Computed values

GLLB-SC predicts that lithium zinc germanide (Li2ZnGe) in F-43m, cubic (r2SCAN-optimized structure) has a theoretical electronic band gap of 0.28 eV. CAM-B3LYP predicts that cesium lutetium selenide (CsLu7Se11) in Cmce, orthorhombic (after r2SCAN+rVV10 structural relaxation) has a theoretical electronic band gap of 4.92 eV. HSE06+D3 gives benitoite (BaTiSi3O9) a theoretical electronic band gap of 5.18 eV. DD-RSH-CAM with spin-orbit coupling gives Hg3Se2Br2 in C2/m (on the r2SCAN+rVV10 structure) a theoretical electronic band gap of 2.90 eV. In experiments on it, the band gap is 2.22 eV (direct). hybrid DFT (HSE06) gives fluorite zirconium dioxide a theoretical electronic band gap of 5.02 eV. In the lab, ZrO2 (Fm-3m) shows a band gap of 5.7 eV (cubic). GLLB-SC gives barium bismuth indium selenide (Ba2BiInSe5) in Cmc2_1, orthorhombic (after r2SCAN+rVV10 structural relaxation) a theoretical electronic band gap of 2.00 eV. Experimentally, Ba2BiInSe5 (Cmc21) has a band gap of 1.4 eV. RPBE predicts that PtS in P42/mmc has a theoretical electronic band gap of 0.38 eV. In the lab, PtS (P42/mmc) shows a band gap of 0.64 eV (thermal gap). G₀W₀@r2SCAN predicts that calcite-type iron borate (cell and ions relaxed in r2SCAN+U) has a theoretical electronic band gap of 3.26 eV.